First-principles data

At the r²SCAN+U level, Cu2CoSiO5 (C2/m) (elements: Co and Cu) shows an energy of the cheapest swap of Co and Cu of 0.26 eV.